crystal & symmetry & theory & longitudinal sound speed in the polycrystalline material [km s⁻¹] & polycrystalline transverse sound velocity [km s⁻¹] & Θ$_D$ (elastic) [K] \\
\hline
triclinic Al$_3$GaPAs$_2$Sb & P1, No. 1 & GFN1-xTB (tight binding) & 4.948 & 2.598 & 304.7 \\
Na3Ag2AuC6 & C2/m & DFT-PBEsol & 4.177 & 2.280 & 288.6 \\
cubic Co$_6$BSn$_2$ & Fm-3m, No. 225 & MACE-MPA-0 (machine-learned potential) & 5.350 & 2.690 & 391.7 \\
orthorhombic Al$_5$PAsSb$_3$ & Imm2, No. 44 & DFT-PBEsol & 5.224 & 2.905 & 325.5 \\